At the HSE06 level, a neutral Ga monovacancy in SrRh2Ga2 intermetallic (I4/mmm, tetragonal) (25 atoms/cell) shows an electronic density of states near the Fermi level (within about 0.4 eV) of 0.244 states/eV per atom.
At the PBEsol level, PbGe3SSe3 (Cm, monoclinic) shows a mean Se–neighbor distance (6 nearest neighbors) of 2.878 Å.